## TaWMo2P4 [Pmm2]
r2SCAN+D3(BJ)-ATM results
atomic volume: 15 Å³/atom

## AuBO2 [Cc]
PBEsol results
remark: doubtful: two programs disagree under PBEsol
hole effective mass (harmonic mean over directions): 0.594 mₑ

## TaV2C3 [P4/nmm]
PBEsol results
bulk elastic modulus: 323 GPa

## LaNi2B2 [C2/c]
MACE-MPA-0 (machine-learned potential) results
formation energy: -0.5 eV atom⁻¹

## CaInMnF6 [P312]
SevenNet-l3i5 (machine-learned potential) results
remark: doubtful: it relaxed to a cell whose proportions differ from the given one's by over 8%
Voigt–Reuss–Hill shear modulus: 19.65 GPa
polycrystalline Young's modulus (Hill): 52.30 GPa
C11: 92.13 GPa
C12: 51.43 GPa
C13: 41.56 GPa
C33: 48.77 GPa

## Sb2AsS2 [C2/m], at 2 GPa
rVV10 results
DOS within ~0.2 eV of E_F: 0.017 states/eV per atom

## Mg5HgSe4Te2 [P3m1]
SevenNet-0 (machine-learned potential) results
formation energy: -1.0 eV atom⁻¹

## Ba2AuO2I [R-3m]
optPBE-vdW results
remark: doubtful
hole effective mass (harmonic mean over directions): 4.604 mₑ